DFT results

crystal	system	functional	remark	relative energy with respect to the wurtzite phase [meV per formula unit]
zinc blende Al0.83Sc0.17N with Y on 2.08% of the cation sites	stress-free, one quasi-random Al39Sc8YN48 cell	HSE06 on r2SCAN+rVV10 geometries	not checked against measurements	80.6
layered hexagonal phase of GaN with a lutetium cation fraction of 8.33%, constrained to stay flat	0 GPa, Ga44Lu4N48 quasirandom supercell, single configuration	PBEsol	not checked against measurements	393.8
layered hexagonal phase of GaN containing zinc at 12.5% and hafnium at 12.5% of the cation sites, constrained to stay flat	0 GPa, Ga36Zn6Hf6N48 quasirandom supercell, single configuration	r2SCAN+rVV10	not checked against measurements	312.9
zincblende AlN containing substitutional Be (2.08 at.%, cation basis) and O (2.08 at.%, anion basis)	0 GPa, Al47BeN47O quasirandom supercell, single configuration	r2SCAN+rVV10	not checked against measurements	47.7
rock salt GaN with Li on 2.08% of the cation sites and Zr on 4.17% of the cation sites	stress-free, one quasi-random Ga45Zr2LiN48 cell	HSE06 on r2SCAN+rVV10 geometries	the same calculation in r2SCAN+rVV10 missed its lab check	832.2
zincblende AlN with 33.3% Gd cation substitution	0 GPa, Al32Gd16N48 quasirandom supercell, single configuration	r2SCAN+rVV10	not checked against measurements	83.9
ZB AlN containing 12.5% magnesium and 4.17% molybdenum (cation basis)	0 GPa, Al40Mg6Mo2N48 quasirandom supercell, single configuration	HSE06 on r2SCAN+rVV10 geometries	not checked against measurements	56.2
zincblende ZnO with 75% Mg cation substitution	0 GPa, Mg36Zn12O48 quasirandom supercell, single configuration	PBEsol	not checked against measurements	48.4
layered hexagonal (held flat) GaN with Hf on 18.8% of the cation sites and compensating vacancies on 6.25% of the cation sites	stress-free, one quasi-random Ga36Hf9N48 cell	PBEsol	not checked against measurements	215.5
Y-doped rocksalt Al0.75Sc0.25N with 12.5% of the cation sites substituted	0 GPa, Al30Sc12Y6N48 quasirandom supercell, single configuration	HSE06 on r2SCAN+rVV10 geometries	the same calculation in r2SCAN+rVV10 missed its lab check	188.3
zinc blende GaN doped with Si on 12.5% of cation sites, charge-compensated by cation vacancies on 4.17% of cation sites	0 GPa, Ga40Si6N48 quasirandom supercell, single configuration	r2SCAN+rVV10	not checked against measurements	13.8
(Mg, O)-codoped rock-salt AlN with 4.17% of the cations replaced by Mg and 4.17% of the anions by O	0 GPa, Al46Mg2N46O2 quasirandom supercell, single configuration	r²SCAN	the same calculation in r2SCAN+rVV10 missed its lab check	315.9